DFT results

rhombohedral Hf8Pt2N7 (R3m) by r²SCAN => shear modulus 112 GPa, E-modulus 292 GPa